Al1 Ga2 N5 Y2 (R-3m) by evGW0@r2SCAN → calculated minimum direct band gap 2.330 eV
Cu2In4SbPSe4 (C222) by BEEF-vdW → Hill-averaged shear modulus GH 20.22 GPa, E_Hill 52.90 GPa, Poisson's ratio νH in the Hill approximation 0.308, aggregate compressional wave velocity VP 3.739 km/s, transverse elastic wave velocity in the polycrystal 1.969 km/s, elastic Debye temperature θD 215.9 K
rocksalt sodium fluoride, -3% (111) biaxial strain by DFT-HSE06 → calculated minimum direct band gap 8.803 eV [measured: unstrained NaF (Fm-3m): band gap = 11.5 eV (approximate)]
AgAl3As2Se2 (P-4m2) by DFT (LDA) → average electron effective mass 0.13 m_e